First-principles data

| compound | symmetry | case | theory | result |
|---|---|---|---|---|
| NiZn₆ | Cmcm, #63 | - | DFT (r2SCAN) | a-axis length 7.256 Å; cell length b 6.410 Å; c-axis lattice parameter 8.343 Å |
| GaAl3B2As6 | P3m1 | Si substituting for As (site 3 of 6), 1 in 24 | DFT (r2SCAN) | a-axis length 3.802 Å; c-axis lattice parameter 18.94 Å; mean distance between the dopant and its 4 nearest neighbours 2.388 Å; relative change in mean atomic volume -0.139 % |